Crystal	Space group	System	Functional	Result
B₂Be₃O₉Sc₂	No. 143	-	DFT-r2SCAN	cell volume per atom 9.2 Å3/atom
Ga₄PdSc	No. 63	-	DFT-r2SCAN	ΔHf -0.52 eV/atom
Sr2CdBr6	R-3m	-	vdW-DF3-opt2	cell volume per atom 33.3 Å3/atom
C₄CaN₄Zn	No. 125	-	DFT-r2SCAN	density 2.21 g cm⁻³; ΔE vs. competing phases 388 meV atom⁻¹; E_coh per atom 5.40 eV/atom
NiO₁₀Sb₂Si₂	No. 2	-	r²SCAN+U	cell volume per atom 12.0 Å3/atom
FeNi₃Si₂	No. 164	double counting: fixed, kelvin: 600	PBEsol+DMFT at 600 K with a fixed double counting	DMFT magnetic-ion character of the band-edge states (lesser of the two edge values, 0 if there is no gap or a broad band defines it) 0.0 %
Ga₂Ni	No. 225	spin-unpolarized	DFT-r2SCAN	density 7.39 g cm⁻³; E_coh per atom 3.76 eV/atom; total DOS at the Fermi energy 0.39 per eV per atom
CaMnSi	No. 129	-	r²SCAN+rVV10	total magnetic moment per atom 0.00 μB per atom
Mn₂O₁₂Pd₅	No. 10	-	r²SCAN+U	cell volume per atom 12.9 Å3/atom
Th3Pt3Bi4	I-43d	-	DFT-PBE	ΔHf -0.91 eV/atom
CsBO2	Cmc21	-	DFT-HSE06	K_HSE06 34 GPa; G_HSE06 13 GPa; modulus of elasticity (HSE06) 34 GPa
Cs4Pb3P4S15	P1	-	DFT-r2SCAN	cell volume per atom 31.0 Å3/atom